First-principles data

rocksalt HfN(100) surface (Fm3̄m) by RPBE → Ead of H using RPBE -0.41 eV
ZrTiSi₂(011) surface (Pmn2₁), slab: large by RPBE → Ead of H using RPBE -1.186 eV
FeGa₄(110) surface (Im3̄m) by RPBE → Ead of H using RPBE -0.27 eV, E_ads of OH (RPBE) -0.69 eV, E_ads(H) − E_ads(OH) (RPBE) 0.42 eV
MgMn₆Sn₆(0001) surface (P6/mmm) by RPBE → Ead of H using RPBE -0.55 eV, E_ads of OH (RPBE) -0.25 eV, E_ads(H) − E_ads(OH) (RPBE) -0.30 eV